| crystal | symmetry | case | functional | remark | result |
|---|---|---|---|---|---|
| Ni3CoPt2 | Pm | - | DFT-r2SCAN | - | energy of formation -0.08 eV/atom |
| Ti3Mo2Co | P4/mmm | - | DFT-PBEsol | - | density of states within about 0.4 eV of the Fermi level 1.085 states/eV per atom; spin polarisation near the Fermi level -0.76 %; largest spin moment on one atom 0.384 μB |
| (11-20)-oriented Al2B2P3As surface | P3m1 | 3.5 Å thick | PBEsol+D3 | - | electron affinity 4.06 eV |
| (110)-oriented GaGe2Sb surface | I-42d | 6.3 Å thick | DFT (LDA) | doubtful: it includes the strain energy of another functional's geometry | surface energy 0.81 J/m2 |
| Gd2ZnO4 | C2/m | neutral point defect V_Gd (site 2 of 2), pure-element reservoirs, 28-atom supercell | DFT-PBEsol | - | defect formation energy 12.95 eV |
| (001)-oriented Sn2GeSi surface | P21/m | film thickness: 7.0 Å, termination: H | HSE12s | - | calculated band gap 1.33 eV |
| HfCoSn | P-62c | neutral point defect Hf_Co (10-fold site), pure-element reservoirs, 36-atom supercell | DFT-r2SCAN | - | defect formation energy 3.17 eV |
| (001)-oriented Y6NiBr10 surface | P-1 | 8.3 Å thick | r2SCAN+rVV10 | - | calculated smallest direct gap 0.939 eV |